- amorphous InGaZnO4, O atom (neighbours Ga at 1.90 Å (which has 3 O), In at 2.12 Å (5 O), In at 2.12 Å (5 O); 3.16 Å from the defect) at an O vacancy holding one H (charge -1; as H on metal; the missing O was bonded to 2 In and 1 Ga; nearest metals In at 1.9 Å, In at 2.5 Å, Ga at 3.1 Å, Ga at 3.7 Å and Ga at 3.8 Å): HSE06 on r²SCAN geometries (remark: such values missed their lab check; a learned potential made the glass; it may ionize in a larger cell; metals trap two of the electrons, and in HSE06 such forms are almost never as stable as charge +1) ¹⁷O QCC (C_Q) 5.00 MHz, quadrupole asymmetry parameter η 0.57
- MoSi2 in I4/mmm, free-standing 1.13 nm thick (110) film, 5 atomic layers, 300 K, current along [1-1-1]: PBEsol + non-self-consistent spin-orbit coupling on rescaled r²SCAN geometries (remark: not checked against measurements) ballistic conductance per unit width at E − EF = -0.2 eV 5.77 G₀/nm, ballistic conductance per unit width at E − EF = -0.1 eV 5.38 G₀/nm, ballistic conductance per unit width at E − EF = +0.1 eV 5.76 G₀/nm, ballistic conductance per unit width at E − EF = +0.2 eV 6.31 G₀/nm
- wurtzite GaN alloyed with Sr and Hf at 12.5% and 12.5% of the cation sites, respectively, unstressed, disorder represented by a single Ga36Sr6Hf6N48 quasirandom cell: DFT (r2SCAN) (remark: not checked against measurements) electromechanical coupling coefficient k_t² 2.5 %
- Si(100)-(2×1):H (one H on each dimer atom) with 3.4 H per nm² replaced by Br, removal of one surface atom as SiBr2(g), in-plane supercell area: 1.18 nm2: r²SCAN+rVV10 (remark: not checked against measurements; an upper bound) E_rem, lowest value among the sites found, any ligands sourced from the surface 6.11 eV
- surface reaction COH* → CO* + H* on the Ni-terminated δ-Ni2Si(100) surface (axes b < a < c): rev-vdW-DF2 (remark: this method missed its lab check) barrier height from the adsorbed reactant to the transition state 0.49 eV
- bare β-Si3N4 (0001) surface, Si atom (bonded to 3 C and Cl) of intact adsorbed SiMe3Cl, areal coverage of 0.67 per square nanometer: PBEsol ΔSCF on r²SCAN+rVV10 geometries (remark: not checked against measurements; the surface is metastable, as it has a lower form; at best metastable, as a reacted form is lower) ΔBE(Si 2p3/2) vs. Si bonded to 3 C and 1 Cl in Me3SiCl(g) 0.54 eV
- α-Al2O3 in R-3c, averaged over directions: HSE06 (partly with r²SCAN force constants) + Boltzmann transport (3- and 4-phonon scattering) (remark: not checked against measurements) phonon thermal conductivity of the isotopically pure crystal at 300 K 37.4 W/m·K
- clean Ru(0001), ordered monolayer of the amine C4H11N (R-NH2 → RNH2*, R = butyl), grafting density 5.29 molecules/nm², 1 per simulation cell: r²SCAN+rVV10 on rev-vdW-DF2 geometries (remark: not checked against measurements) SAM formation energy per molecule vs the unfunctionalized surface and gas-phase precursor (negative if exothermic) -1.35 eV, substrate work function before coating 5.16 eV
- gas-phase ion-pair formation e⁻ + BH3(thf) → BH2(thf)⁺ + H⁻ + e⁻, thf: tetrahydrofuran: CCSD(T)//ωB97X-D3(BJ) (remark: not checked against measurements) thermochemical threshold Eth(0 K) 8.26 eV
- polar orthorhombic (Pca21) ZrO2 with Lu on 6.25% of the cation sites and compensating vacancies on 1.56% of the O sites, (001) film at +2% biaxial strain, one quasi-random Zr30Lu2O63 cell, single domain, axis 1 the long one and 3 along the polarization as counted from fluorite: DFT (PBEsol) (remark: not checked against measurements) effective d33 of a film clamped by its substrate, along the film normal -5.88 pm/V
- one CH4 molecule on free-standing monolayer h-BN with a triangular nine-atom hole (six B and three N) whose 9 rim atoms each carry one H, permeation TS: r²SCAN+rVV10 harmonic wavenumber of guest mode 7 in descending order of frequency (sheet held fixed) 1338 1/cm, harmonic wavenumber of guest mode 8 in descending order of frequency (sheet held fixed) 1329 1/cm, harmonic wavenumber of guest mode 9 in descending order of frequency (sheet held fixed) 1293 1/cm, harmonic wavenumber of guest mode 10 in descending order of frequency (sheet held fixed) 441 1/cm, harmonic wavenumber of guest mode 11 in descending order of frequency (sheet held fixed) 185 1/cm, harmonic wavenumber of guest mode 12 in descending order of frequency (sheet held fixed) 155 1/cm
- cleavage of adsorbed HCN into adsorbed CN and one H adatom on the Si-terminated (021) face of TiSi2 in the C49 structure (lattice constants ordered a < c < b): harmonic transition-state theory on r²SCAN+rVV10//rev-vdW-DF2 (remark: the same calculation in rev-vdW-DF2 missed its lab check on barriers) lg(k_fwd/s⁻¹) at 200 °C 3.6, lg(k_fwd/s⁻¹) at 300 °C 5.3, lg(k_fwd/s⁻¹) at 400 °C 6.5, log10 kb (s⁻¹ per site, unit coverages) at 300 °C 7.0, log10 of the reaction probability per incident gas molecule at 300 °C 0.0
- CH3CHI/Cu(111): rev-vdW-DF2 (remark: this method missed its lab check) E_form (ref. CH4(g), HI(g), H2(g)) 1.45 eV
- a-ZrO2, reaction Zr-O + H2O → Zr-OH + H-O of one molecule with one Zr-O bond, local geometry of one site selected for a low transition state: Zr–O 2.01 Å, Zr–O–Zr 150°, 7 O nearest neighbours at the attacked Zr, 2 Zr at the leaving O: r²SCAN+rVV10 (remark: a learned potential made the glass; other bonds change too) ZPE correction to the energy of the reactant complex (relative to the isolated molecule and pristine glass) 0.09 eV
- gaseous BBr3(OMe2), name: tribromo(dimethyl ether)boron: ωB97M-V//ωB97X-D3(BJ) (remark: not checked against measurements) VIE 9.50 eV, first adiabatic ionization energy 9.02 eV, adiabatic electron affinity (AEA) with the anion as a loose complex of fragments 1.98 eV, negative-ion vertical detachment energy (ion made up of loosely held fragments) 5.21 eV
- gas-phase dissociation InMe2Et → InMeEt + CH3: ωB97M-V//ωB97X-D3(BJ) (remark: not checked against measurements) energy required to break the bond at T = 0 K 2.72 eV
- pre-reactive complex for HfCl4 + SiH3NHSiH3 → Hf(N(SiH3)2)Cl3 + HCl (gas phase), singlet; second reactant: a molecular model of an imide bridge; surface modeled: silicon nitride: ωB97M-V//ωB97X-D3(BJ) (remark: not checked against measurements) enthalpy relative to the separated reactants at 298 K -64.2 kJ/mol
- amorphous In-Ga-Zn oxide (In:Ga:Zn = 1:3:2), O atom (bonded to 2 Ga and 1 Zn; to 3 Ga and 1 Zn without the defect; 3.53 Å from the defect) at interstitial H (charge -1; as a hydroxyl; nearest metals Zn at 2.4 Å, In at 2.7 Å, Ga at 2.7 Å, Zn at 2.7 Å and In at 2.8 Å): LAK on r²SCAN geometries (remark: such values missed their lab check; a learned potential made the glass; metals trap two of the electrons, and in HSE06 such forms are almost never as stable as charge +1; includes a lasting rearrangement of the glass) ¹⁷O QCC (C_Q) -3.66 MHz
- amorphous In-Ga-Zn-O (In:Ga:Zn = 1:3:6), O atom (bonded to 1 Ga and 2 Zn; 3.02 Å from the defect) at an O vacancy holding one H (charge +1; as H on metal; the missing O was bonded to 2 Ga and 2 Zn; nearest metals Ga at 1.9 Å, Zn at 2.1 Å, Zn at 2.5 Å, Ga at 3.0 Å and Zn at 3.1 Å): LAK on r²SCAN geometries (remark: such values missed their lab check; a learned potential made the glass) ¹⁷O QCC (C_Q) 5.21 MHz
- gaseous GeCl2(C2H4), name: dichloro(ethylene)germanium: CCSD(T)//ωB97X-D3(BJ) (remark: not checked against measurements) VIE 9.71 eV, first adiabatic ionization energy 8.95 eV, vertical first electron affinity 0.43 eV, adiabatic electron affinity Eea 1.36 eV, VDE of the anion 2.49 eV
- germanium dangling bond with two Si back-bonds and one Ge back-bond near the SiO2/Si0.25Ge0.75(001) interface, Si0.25Ge0.75 relaxed, 0.9 Å into the Si0.25Ge0.75 from interface 1, total charge 0, reaction: Ge-H → bare Ge + H in a nearby bond: r²SCAN + harmonic transition-state theory (remark: one path at one site in one model; only H's modes are counted, with one too many at the saddle; no tunnelling; the same calculation in HSE06 missed its lab check) hydrogen-to-deuterium isotope effect on the forward reaction rate at 125 °C 1.2, hydrogen-to-deuterium isotope effect on the forward reaction rate at 400 °C 1.1
- polar Pca2_1 Hf0.5Zr0.5O2(001) slab between the (110) faces of two tungsten electrodes shorted together, 8-cation-layer monodomain film, cation-ordered, sharp interfaces, bcc W electrodes strained to the film lattice, 1/6 excess O per terminal cation at the top interface, P referenced to cubic fluorite and directed toward the top electrode: r²SCAN+rVV10 (remark: not checked against measurements) out-of-plane internal field E_int in the film (positive if parallel to the polarization) 1.5 MV/cm
- TaN in P-6m2, no. 187, diffusion of interstitial Ni: PBEsol on r²SCAN geometries (remark: not checked against measurements) migration barrier within the (001) plane 4.29 eV, upper-bound activation energy for migration in three dimensions 4.77 eV, formation energy of the highest transition state for Ni migration, referenced to bulk Ni 10.59 eV
- amorphous In-Ga-Zn oxide (In:Ga:Zn = 4:2:3), Ga atom (neighbours O at 1.79, 1.81, 1.87 and 1.88 Å; nearest metal Ga at 2.94 Å; 2.78 Å from the defect) at interstitial H (charge +1; as a hydroxyl; nearest metals Zn at 2.5 Å, Zn at 2.5 Å, In at 2.5 Å, Ga at 2.8 Å and Ga at 2.8 Å): HSE06 ΔSCF on r²SCAN geometries (remark: not checked against measurements; a learned potential made the glass; without the cell's charged background, about 0.2 eV higher per unit of positive charge) Ga 2p core-level shift (CLS) from the mean Ga binding energy in the pristine film 0.12 eV
- Cu at the coincidence interface of Ru(0001) with N-terminated WC-type TaN(0001), substituting on the most compressed Ru site, one solute atom per 1.01 nm², matched at 16:13 surface cells, rotated by 13.9°, TaN strained by 2.2% and 2.2%: DFT (r2SCAN) (remark: not checked against measurements; an idealized interface, with no sites tried inside the TaN) E_seg vs. substitutional solute in bulk Ru (E_seg < 0: segregation favored) -0.72 eV
- MoHOF3/Mo(110): rev-vdW-DF2 (remark: some starts fell apart, so it may be short-lived) shortest Mo_ads–Mo_surf distance 2.51 Å, nearest-neighbour F_ads–Mo_surf distance 2.12 Å, nearest-neighbour H_ads–Mo_surf distance 1.93 Å, nearest-neighbour O_ads–Mo_surf distance 2.07 Å, max. Mo-F bond length (adsorbate) 2.11 Å, d(Mo–H) in the adsorbate 1.85 Å
- 2H-WSe2, Pd(W) defect: hybrid DFT (HSE06) highest stable charge q 1 e
- methylated a-SiO2 slab modeling SiOCH, bearing 2.8 Si-CH3 groups and 1.4 OH groups per nm², reaction O-[C3H9Si]* + MoCl5 → O-MoCl4* + [C3H9Si]Cl at a full inhibitor layer of (dimethylamino)trimethylsilane (bound by SiMe3(NMe2) + H* → SiC3H9* + C2H7N; 0.7 per nm²), 1.45 nm² slab cell, gas phase at 10 Pa: transition-state theory on HSE06-D3(BJ)//r²SCAN+rVV10 (remark: not checked against measurements; one patch of a glass that a learned potential made; the slab may have a lower form; with estimated vibrations) log₁₀ of the net reaction rate per surface site (s⁻¹) at 250 °C, side reactions ignored -14.2, log₁₀ of the net reaction rate per surface site (s⁻¹) at 400 °C, side reactions ignored -11.2, log₁₀ of the net reaction rate per surface site (s⁻¹) at 550 °C, side reactions ignored -9.3
- amorphous In-Ga mixed oxide with a molar In-to-Ga ratio of 1:5, Ga atom (bonded to 6 O; to 5 O without the defect; 2.81 Å from the defect) at interstitial H (charge -1; as a hydroxyl; nearest metals Ga at 2.3 Å, Ga at 2.4 Å, In at 2.6 Å, Ga at 2.8 Å and Ga at 3.0 Å): LAK on r²SCAN geometries (remark: such values missed their lab check; a learned potential made the glass; metals trap two of the electrons, and in HSE06 such forms are almost never as stable as charge +1) ⁷¹Ga NMR quadrupolar coupling parameter C_Q 14.9 MHz
- cubic CeO2, H(O) defect: DFT (r2SCAN) hydrogen Bader net charge at a total defect charge of +3 0.55 e, hydrogen Bader net charge at a total defect charge of +1 -0.54 e
- amorphous HfO2 with 6.7 OH per nm², reaction BuNH2 → C4H10N* + H* (by N-H scission; BuNH2 = butylamine), 1.19 nm² cell: r²SCAN+rVV10 (remark: not checked against measurements; one patch of a glass that a learned potential made) E(adsorbed products) − E(separated reactants) -0.37 eV
- the third transition state in the aqueous cleavage of the Ge-Ge bond of GeH(GeH3)F-GeH3 (a cluster model of germanium) by water, 3 further explicit waters, in pure water, associative path; at this point: H transfer: ωB97M-V/SMD//B3LYP-D4 q_IAO(central Ge) 1.09 e, IAO charge q(Ge) of the leaving atom -0.19 e